| Crystal | Case | Method | off-centre shift of silver relative to the lattice site [Å] |
|---|---|---|---|
| ZnO | substitutional silver on the zinc site, defect charge of -1 | r²SCAN | 0.15 |